At the r²SCAN ΔSCF level, the metal atom (of those within 4 Å) whose 1s level changes most at interstitial H (charge +1) in amorphous InGaZnO4 of low density (4.75 g/cm³) (remark: not checked against measurements; a learned potential made the glass; without the cell's charged background, about 0.2 eV higher per unit of positive charge; some sites include a lasting rearrangement of the glass) shows an average Ga 2p chemical shift at 10 gallium sites from the mean gallium binding energy in the defect-free film of 0.28 eV, a ΔEB(Ga 2p) relative to the Ga average in the defect-free film (minimum of 10 Ga sites) of -0.32 eV, a Ga 2p BE shift vs. the defect-free film's Ga mean (highest of 10 sites occupied by Ga) of 0.96 eV, an average In 3d chemical shift at 11 indium sites from the mean indium binding energy in the defect-free film of 0.35 eV, a ΔEB(In 3d) relative to the In average in the defect-free film (minimum of 11 In sites) of 0.04 eV and an In 3d BE shift vs. the defect-free film's In mean (highest of 11 sites occupied by In) of 0.71 eV. At the r²SCAN ΔSCF on HSE06 geometries level, a Ga atom (bonded to 3 N at 1.89 to 2.00 Å and 1 O at 2.01 Å; 2.2 Å from the defect's centre; 0.4 Å into the GaN from the interface at the N face (000-1) of GaN) at interstitial H (charge +1; 2.5 Å into the GaN from the interface at the N face (000-1) of GaN) in a stack of SiO₂/GaN (polar faces) (remark: atoms' shifts narrowly missed their lab check; one small model of the interface) shows a Ga 2p core-level shift relative to the mean binding energy inside defect-free GaN of 1.44 eV. According to LAK ΔSCF on r²SCAN geometries, a Ga atom (neighbours O at 1.91, 1.93, 2.00 and 2.10 Å; H at 1.57 Å; nearest metal Ga at 3.09 Å; 1.57 Å from the defect) at an O vacancy holding one H (charge -1; as H on metal; the missing O was bonded to 1 In and 2 Ga; nearest metals Ga at 1.9 Å, In at 2.0 Å, Ga at 2.4 Å, Ga at 3.4 Å and Ga at 3.6 Å) in amorphous In-Ga oxide (In:Ga = 1:5) (remark: not checked against measurements; a learned potential made the glass; metals trap two of the electrons, and in HSE06 such forms are almost never as stable as charge +1; without the cell's charged background, about 0.2 eV higher per unit of positive charge) has a ΔBE(Ga 2p) relative to the Ga mean in the defect-free film of -0.16 eV. At the PBEsol ΔSCF on HSE06 geometries level, a Ga atom (bonded to 3 N at 1.90 to 1.93 Å; 1.9 Å from the defect's centre; 0.8 Å into the GaN from the interface at the Ga face (0001) of GaN) at an N vacancy (charge +1; 1.4 Å into the GaN from the interface at the Ga face (0001) of GaN) in a stack of Si₃N₄/GaN (polar faces) (remark: atoms' shifts narrowly missed their lab check; one small model of the interface) shows a ΔBE (Ga 2p, same atom, with defect minus without) of 0.59 eV, an initial-state term of ΔEB(Ga 2p) relative to the same atom in the defect-free model of 0.99 eV and a screening part of the defect-induced Ga 2p core-level shift (same atom, with vs. without the defect) of -0.40 eV. According to HSE06 ΔSCF on r²SCAN geometries, a sulfur substitutional on nitrogen paired with interstitial fluorine in GaN (charge 0, atom: Ga with 3 N at 1.92 to 1.93 Å and 1 S at 2.28 Å, 2.3 Å from the defect) (remark: such values missed their lab check, which had only other elements) has an EB(Ga 2p) − EB(Ga 2p, perfect crystal) of 0.34 eV. According to LAK ΔSCF on r²SCAN geometries, a Ga atom (neighbours O at 1.81, 1.84 and 1.85 Å; H at 1.73 Å; nearest metal Zn at 2.95 Å; 1.73 Å from the defect) at an O vacancy holding two H (charge +2; as one H on metal and a hydroxyl; the missing O was bonded to 1 In, 1 Ga and 2 Zn; nearest metals Ga at 1.9 Å, Zn at 2.0 Å, Zn at 2.2 Å, In at 3.1 Å and Ga at 3.5 Å) in amorphous In-Ga-Zn oxide (In:Ga:Zn = 1:3:6) (remark: not checked against measurements; a learned potential made the glass; without the cell's charged background, about 0.2 eV higher per unit of positive charge) has a ΔBE(Ga 2p) relative to the Ga mean in the defect-free film of 0.43 eV. According to r²SCAN ΔSCF on HSE06 geometries, a Ga atom (bonded to 1 N at 1.89 Å and 4 O at 1.91 to 2.15 Å; bonded to the added N; 1.0 Å into the amorphous InGaZnO4 from the interface) at an O vacancy with added N (charge -1; 0.1 Å into the amorphous InGaZnO4 from the interface) in a stack of Al₂O₃ on InGaZnO₄ (both amorphous) (remark: atoms' shifts narrowly missed their lab check; one small model of the interface; includes a wider rearrangement of the stack) has a ΔBE (Ga 2p, same atom, with defect minus without) of -0.60 eV. At the LAK ΔSCF on r²SCAN geometries level, a metal with a share of the trapped electrons at an O vacancy (charge 0) in amorphous mixed oxide of indium, gallium and zinc in the atomic proportions 5:1:3 (remark: not checked against measurements; a learned potential made the glass) shows an average Ga 2p chemical shift at 4 gallium sites from the mean gallium binding energy in the defect-free film of -0.29 eV, a ΔEB(Ga 2p) relative to the Ga average in the defect-free film (minimum of 4 Ga sites) of -0.78 eV, a Ga 2p BE shift vs. the defect-free film's Ga mean (highest of 4 sites occupied by Ga) of 0.02 eV and a Ga 2p XPS BE shift variability between sites where the probed atom is Ga (1 SD, n = 4) of 0.38 eV. At the HSE06 ΔSCF on r²SCAN geometries level, a Ga atom (with a share of the trapped electrons; neighbours O at 1.88, 1.97, 2.16 and 2.35 Å; nearest metal Zn at 2.65 Å; 1.62 Å from the defect) at an O vacancy (charge 0; the missing O was bonded to 1 In, 1 Ga and 1 Zn; nearest metals Ga at 1.6 Å, Zn at 1.6 Å, In at 2.0 Å, In at 3.5 Å and Ga at 3.6 Å) in amorphous mixed oxide of indium, gallium and zinc in the atomic proportions 2:1:2 (remark: not checked against measurements; a learned potential made the glass) shows a ΔBE(Ga 2p) relative to the Ga mean in the defect-free film of -0.40 eV. According to HSE06 ΔSCF on r²SCAN geometries, Sn on Ga's site in β-Ga2O3 (C2/m) (charge +1, on the Ga site with 6 O at 1.94 to 2.07 Å, atom: Ga with 6 O at 1.92 to 2.13 Å, 3.1 Å from the defect) (remark: such values missed their lab check, which had only other elements) has a ΔEB(Ga 2p) relative to the same site in the perfect lattice of 0.46 eV and a Ga 2p binding energy minus its site-averaged value in the defect-free lattice of 0.42 eV. At the LAK ΔSCF on r²SCAN geometries level, a Ga atom (neighbours O at 1.82, 1.83, 1.85 and 1.98 Å; nearest metal In at 3.09 Å; 2.33 Å from the defect) at interstitial H (charge +1; as a hydroxyl; nearest metals Ga at 2.3 Å, Zn at 2.5 Å, In at 2.7 Å, Ga at 2.7 Å and Zn at 2.8 Å) in amorphous mixed oxide of indium, gallium and zinc in the atomic proportions 2:1:1 (remark: not checked against measurements; a learned potential made the glass; without the cell's charged background, about 0.2 eV higher per unit of positive charge) shows a ΔBE(Ga 2p) relative to the Ga mean in the defect-free film of 0.35 eV. According to LAK ΔSCF on r²SCAN geometries, a metal with a share of the trapped electrons at an O vacancy holding one H (charge -1; with two electrons trapped on metals) in amorphous gallium-zinc oxide (2:1 Ga:Zn) (remark: not checked against measurements; a learned potential made the glass; without the cell's charged background, about 0.2 eV higher per unit of positive charge; some sites include a lasting rearrangement of the glass; most sites are probably less stable than at charge +1) has an average Ga 2p chemical shift at 11 gallium sites from the mean gallium binding energy in the defect-free film of -0.48 eV, a ΔEB(Ga 2p) relative to the Ga average in the defect-free film (minimum of 11 Ga sites) of -0.82 eV and a Ga 2p BE shift vs. the defect-free film's Ga mean (highest of 11 sites occupied by Ga) of -0.18 eV. At the HSE06 ΔSCF on r²SCAN geometries level, a Ga atom (neighbours O at 1.81, 1.83 and 1.88 Å; H at 1.66 Å; nearest metal Ga at 3.04 Å; 1.66 Å from the defect) at an O vacancy holding one H (charge +1; as H on metal; the missing O was bonded to 2 In and 1 Ga; nearest metals Ga at 1.9 Å, In at 2.2 Å, In at 2.4 Å, Ga at 3.0 Å and Ga at 3.4 Å) in amorphous indium-gallium oxide (1:2 In:Ga) (remark: not checked against measurements; a learned potential made the glass; without the cell's charged background, about 0.2 eV higher per unit of positive charge) shows a ΔBE(Ga 2p) relative to the Ga mean in the defect-free film of 0.43 eV. At the LAK ΔSCF on r²SCAN geometries level, a Ga atom (neighbours O at 1.80, 1.81, 1.93 and 1.99 Å; nearest metal Zn at 2.96 Å; 2.63 Å from the defect) at interstitial H (charge +1; as a hydroxyl; nearest metals In at 2.6 Å, Ga at 2.6 Å, In at 2.7 Å, Ga at 2.7 Å and Ga at 3.0 Å) in amorphous In-Ga-Zn oxide (In:Ga:Zn = 2:2:1) (remark: not checked against measurements; a learned potential made the glass; without the cell's charged background, about 0.2 eV higher per unit of positive charge) shows a ΔBE(Ga 2p) relative to the Ga mean in the defect-free film of 0.97 eV. According to LAK ΔSCF on r²SCAN geometries, a Ga atom (neighbours O at 1.83, 1.83, 1.92 and 2.02 Å; nearest metal Zn at 2.89 Å; 2.49 Å from the defect) at an O vacancy (charge +2; the missing O was bonded to 1 In and 3 Ga; nearest metals Ga at 2.2 Å, In at 2.3 Å, Ga at 2.5 Å, Ga at 2.6 Å and Ga at 3.0 Å) in amorphous mixed oxide of indium, gallium and zinc in the atomic proportions 1:3:2 (remark: not checked against measurements; a learned potential made the glass; without the cell's charged background, about 0.2 eV higher per unit of positive charge) has a ΔBE(Ga 2p) relative to the Ga mean in the defect-free film of 0.59 eV. At the HSE06 ΔSCF on r²SCAN geometries level, a Ga atom (neighbours O at 1.87, 1.88 and 1.91 Å; H at 1.52 Å; nearest metal Ga at 3.01 Å; 1.52 Å from the defect) at interstitial H (charge -1; as H on metal; nearest metals Ga at 1.5 Å, Zn at 2.2 Å, Zn at 2.3 Å, Zn at 2.9 Å and Zn at 3.4 Å) in amorphous gallium-zinc oxide (1:2 Ga:Zn) (remark: not checked against measurements; a learned potential made the glass; usually not the lowest form at this charge; without the cell's charged background, about 0.2 eV higher per unit of positive charge) shows a ΔBE(Ga 2p) relative to the Ga mean in the defect-free film of -0.17 eV. At the r²SCAN ΔSCF level, a Ga atom (with a share of the trapped electrons; neighbours O at 1.91, 1.94, 2.10 and 2.25 Å; nearest metal Ga at 2.96 Å; 1.5 Å from the defect) at an O vacancy (charge 0; the missing O was bonded to 3 Ga; nearest metals Ga at 1.5 Å, Ga at 1.7 Å, Ga at 2.3 Å, Ga at 3.1 Å and Zn at 3.1 Å) in amorphous In-Ga-Zn oxide (In:Ga:Zn = 1:4:1) (remark: not checked against measurements; a learned potential made the glass) shows a ΔBE(Ga 2p) relative to the Ga mean in the defect-free film of -0.46 eV. At the r²SCAN ΔSCF level, a Ga atom (neighbours O at 1.80, 1.84 and 1.86 Å; H at 1.60 Å; nearest metal In at 2.83 Å; 1.6 Å from the defect) at an O vacancy holding one H (charge +1; as H on metal; the missing O was bonded to 2 Ga and 1 Zn; nearest metals Ga at 1.7 Å, Ga at 1.9 Å, Zn at 2.0 Å, In at 3.2 Å and Zn at 3.4 Å) in amorphous mixed oxide of indium, gallium and zinc in the atomic proportions 1:1:2 (remark: not checked against measurements; a learned potential made the glass; without the cell's charged background, about 0.2 eV higher per unit of positive charge) shows a ΔBE(Ga 2p) relative to the Ga mean in the defect-free film of 0.18 eV. At the PBEsol ΔSCF on HSE06 geometries level, a Ga atom (bonded to 4 O at 1.83 to 1.88 Å; 5.3 Å into the β-Ga2O3 from the interface) in a stack of β-phase Ga₂O₃(010) with an amorphous SiO₂ overlayer (remark: atoms' shifts narrowly missed their lab check; one small model of the interface) shows a Ga 2p binding energy shift with respect to the average peak position within the β-Ga₂O₃ of 0.16 eV, an initial-state part of the Ga 2p shift (relative to the mean line inside the β-Ga2O3) of 0.15 eV and a final-state (screening) part of the Ga 2p shift (relative to the mean line inside the β-Ga2O3) of 0.01 eV. According to r²SCAN ΔSCF, a Ga atom (with a share of the trapped electrons; neighbours O at 1.88, 2.01 and 2.04 Å; nearest metal Ga at 2.52 Å; 1.55 Å from the defect) at an O vacancy (charge 0; the missing O was bonded to 3 Ga; nearest metals Ga at 1.5 Å, Ga at 1.7 Å, Ga at 2.6 Å, Ga at 3.4 Å and Zn at 3.4 Å) in amorphous mixed oxide of indium, gallium and zinc in the atomic proportions 1:2:1 (remark: not checked against measurements; a learned potential made the glass) has a ΔBE(Ga 2p) relative to the Ga mean in the defect-free film of 0.02 eV. According to PBEsol ΔSCF on r²SCAN geometries, substitutional gallium paired with substitutional antimony in Si (charge 0, atom: Ga with 3 Si at 2.36 Å and 1 Sb at 2.60 Å, part of the defect) (remark: such values missed their lab check, which had only other elements; one k-point can split like atoms by about 0.3 eV) has a Ga 2p core-level shift with respect to Ga_Si in the -1 charge state of 0.58 eV. At the r²SCAN ΔSCF on HSE06 geometries level, a Ga atom (bonded to 3 O at 1.79 to 1.85 Å and 1 F at 1.90 Å; bonded to the added F; 2.7 Å into the amorphous InGaZnO4 from the interface) at an O vacancy with added F (charge +1; 1.3 Å into the amorphous InGaZnO4 from the interface) in a stack of amorphous SiO2 on amorphous InGaZnO4 (remark: atoms' shifts narrowly missed their lab check; one small model of the interface; includes a wider rearrangement of the stack) shows a Ga 2p BE shift (reference: mean peak position inside the amorphous InGaZnO₄, defect absent) of 0.52 eV. At the r²SCAN ΔSCF level, a Ga atom (neighbours O at 1.81, 1.82, 1.86 and 2.00 Å; nearest metal Ga at 3.14 Å; 2.42 Å from the defect) at interstitial H (charge +1; as a hydroxyl; nearest metals Ga at 2.4 Å, Zn at 2.8 Å, In at 2.8 Å, In at 3.4 Å and In at 3.5 Å) in amorphous mixed oxide of indium, gallium and zinc in the atomic proportions 2:3:1 (remark: not checked against measurements; a learned potential made the glass; without the cell's charged background, about 0.2 eV higher per unit of positive charge) shows a ΔBE(Ga 2p) relative to the Ga mean in the defect-free film of 0.51 eV. According to r²SCAN ΔSCF, a Ga atom (neighbours O at 1.87, 1.90, 1.92 and 2.01 Å; H at 1.78 Å; nearest metal Ga at 3.13 Å; 1.78 Å from the defect) at an O vacancy holding one H (charge -1; as H on metal; the missing O was bonded to 1 In and 2 Ga; nearest metals Zn at 1.7 Å, In at 1.8 Å, In at 2.3 Å, In at 2.4 Å and Ga at 3.5 Å) in amorphous mixed oxide of indium, gallium and zinc in the atomic proportions 4:1:1 (remark: not checked against measurements; a learned potential made the glass; metals trap two of the electrons, and in HSE06 such forms are almost never as stable as charge +1; without the cell's charged background, about 0.2 eV higher per unit of positive charge) has a ΔBE(Ga 2p) relative to the Ga mean in the defect-free film of -0.09 eV. According to r²SCAN ΔSCF on HSE06 geometries, a Ga atom (bonded to 3 N at 1.87 Å; 2.2 Å from the defect's centre; 1.3 Å into the GaN from the interface at the Ga face (0001) of GaN) at an O vacancy (charge +2; 0.8 Å into the amorphous Al2O3 from the interface at the Ga face (0001) of GaN) in a stack of GaN(0001) with an overlayer of Al₂O₃ (remark: atoms' shifts narrowly missed their lab check; one small model of the interface; the glass has partly ordered; includes a wider rearrangement of the stack) has a Ga 2p core-level shift relative to the mean binding energy inside defect-free GaN of 1.57 eV. At the LAK ΔSCF on r²SCAN geometries level, a metal with a share of the trapped electrons at interstitial H (charge -1; with two electrons trapped on metals) in amorphous mixed oxide of indium, gallium and zinc in the atomic proportions 4:2:3 (remark: not checked against measurements; a learned potential made the glass; without the cell's charged background, about 0.2 eV higher per unit of positive charge; some sites include a lasting rearrangement of the glass; most sites are probably less stable than at charge +1) shows an average Ga 2p chemical shift at 4 gallium sites from the mean gallium binding energy in the defect-free film of -0.39 eV, a ΔEB(Ga 2p) relative to the Ga average in the defect-free film (minimum of 4 Ga sites) of -0.66 eV and a Ga 2p BE shift vs. the defect-free film's Ga mean (highest of 4 sites occupied by Ga) of -0.16 eV. At the r²SCAN ΔSCF level, a Ga atom (neighbours O at 1.89, 1.93, 1.95, 2.07 and 2.31 Å; H at 1.70 Å; nearest metal In at 3.21 Å; 1.7 Å from the defect) at interstitial H (charge -1; as H on metal; nearest metals Ga at 1.7 Å, In at 2.0 Å, Ga at 2.7 Å, In at 3.3 Å and In at 3.3 Å) in amorphous indium-gallium oxide (1:1 In:Ga) (remark: not checked against measurements; a learned potential made the glass; usually not the lowest form at this charge; without the cell's charged background, about 0.2 eV higher per unit of positive charge) shows a ΔBE(Ga 2p) relative to the Ga mean in the defect-free film of -0.38 eV. At the HSE06 ΔSCF on r²SCAN geometries level, a ruthenium substitutional on gallium in GaAs (charge +1, atom: Ga with 4 As at 2.45 to 2.50 Å, 4.0 Å from the defect) (remark: such values missed their lab check, which had only other elements; one k-point can split like atoms by about 0.3 eV) shows an EB(Ga 2p) − EB(Ga 2p, perfect crystal) of 0.18 eV. According to HSE06 ΔSCF, a Ga atom (bonded to 3 As at 2.57 to 2.81 Å; 2.7 Å from the defect's centre; 2.4 Å into the In0.5Ga0.5As from the interface) at O on As's site with added H (charge 0; 4.4 Å into the In0.5Ga0.5As from the interface) in a stack of Al2O3 on As-terminated In0.5Ga0.5As(001) (remark: atoms' shifts narrowly missed their lab check; one small model of the interface; the alloy is an ordered stand-in) has a ΔBE (Ga 2p, same atom, with defect minus without) of -0.84 eV. According to PBEsol ΔSCF on r²SCAN geometries, a vacancy on the arsenic sublattice paired with a vacancy on the indium sublattice in CuAu-type GaInAs₂ (In and Ga in alternate (001) planes (the real alloy is mostly random), charge 0, atom: Ga with 3 As at 2.40 to 2.42 Å, 3.1 Å from the defect) (remark: such values missed their lab check, which had only other elements; one k-point can split like atoms by about 0.3 eV) has an EB(Ga 2p) − EB(Ga 2p, perfect crystal) of 0.38 eV. At the HSE06 ΔSCF level, a Ga atom (bonded to 5 O at 1.82 to 2.03 Å; 4.1 Å from the defect's centre; 2.2 Å into the amorphous InGa3Zn2O8 from the interface) at C on O's site with added H (charge +4; spin moment 1 μB; 1.0 Å into the amorphous InGa3Zn2O8 from the interface) in a stack of HfO₂ on InGa₃Zn₂O₈ (both amorphous) (remark: atoms' shifts narrowly missed their lab check; one small model of the interface; the mean of any spin-split line; includes a wider rearrangement of the stack; atoms move off their sites; a lower structure may be missing) shows a ΔBE (Ga 2p, same atom, with defect minus without) of 0.52 eV.